Relaxed structures from a DFT study of the aqueous cleavage of the Si-O bond of Si(OH)F2-OH by HO2⁻ (keeping its O-O bond); 3 further explicit waters

They can include metastable forms and fragments. Learned potentials proposed many of the starting structures.

The reactants' complex (2 F, 9 H, 7 O and 1 Si atoms, charge -1, singlet), relaxed in B3LYP-D4 in a continuum of water:
19
pbc="F F F"
O 2.346 -1.562 -0.393
Si 1.468 -0.974 -1.627
F 2.386 0.146 -2.366
F 1.48 -2.154 -2.739
O 0.03 -0.431 -1.317
O -1.609 -1.218 0.51
O -1.175 -0.508 1.689
O -1.893 1.992 1.116
O 1.501 -0.895 2.043
O -0.561 2.132 -1.23
H 2.052 -1.33 0.534
H -0.931 -0.937 -0.199
H -1.474 0.435 1.515
H -1.094 2.341 -2.012
H -2.845 2.062 0.951
H 0.526 -0.743 1.944
H -1.464 2.11 0.225
H -0.323 1.16 -1.322
H 1.579 -1.623 2.678

The products' complex (2 F, 9 H, 7 O and 1 Si atoms, charge -1, singlet), relaxed in B3LYP-D4 in a continuum of water:
19
pbc="F F F"
O -1.495 -0.612 0.592
Si -0.842 -1.695 1.501
F -1.623 -3.106 1.539
F -0.772 -1.266 3.057
O -0.963 -0.857 -2.011
O 0.687 -2.242 1.1
O 1.59 -1.1 1.16
O 1.4 2.356 -0.717
O 1.662 -0.309 -1.346
O -0.893 1.973 0.698
H -1.117 0.998 0.696
H -1.238 -0.747 -1.057
H -1.377 -0.12 -2.484
H 1.645 -0.823 0.186
H 1.176 2.937 -1.46
H 0.758 -0.525 -1.683
H 1.631 0.669 -1.202
H 0.558 2.261 -0.199
H -0.786 2.207 1.632

An intermediate (2 F, 9 H, 7 O and 1 Si atoms, charge -1, singlet), relaxed in B3LYP-D4 in a continuum of water:
19
pbc="F F F"
O 2.695 1.409 0.502
Si 1.051 1.103 0.537
F 0.778 2.459 1.582
F 1.304 -0.23 -0.501
O 0.405 0.06 1.689
O -2.185 -0.146 -2.093
O -1.165 0.654 -2.731
O -1.047 -2.25 1.456
O -0.55 -2.107 -1.258
O 0.039 1.779 -0.627
H 2.951 2.178 1.031
H -0.56 -2.953 1.913
H -0.495 -1.437 1.573
H 0.125 0.514 2.498
H 0.198 -1.49 -1.123
H -0.712 1.091 -1.957
H -0.817 -2.313 -0.33
H -1.665 -0.947 -1.795
H -0.35 2.627 -0.367

An intermediate (2 F, 9 H, 7 O and 1 Si atoms, charge -1, singlet), relaxed in B3LYP-D4 in a continuum of water:
19
pbc="F F F"
O -2.09 -0.084 0.066
Si -1.668 1.513 0.238
F -1.072 1.996 1.703
F -3.226 1.904 0.776
O -1.848 2.585 -1.033
O 0.098 1.251 -0.133
O 0.348 0.904 -1.519
O 2.001 0.146 1.405
O -0.111 -1.718 -1.042
O 1.835 -2.462 0.677
H -1.397 -0.698 -0.253
H -1.087 2.591 -1.631
H 0.259 -0.084 -1.505
H 1.751 0.311 2.327
H 1.279 0.564 0.862
H 0.607 -2.098 -0.47
H -0.318 -2.385 -1.714
H 2.672 -2.708 0.254
H 1.967 -1.53 0.994
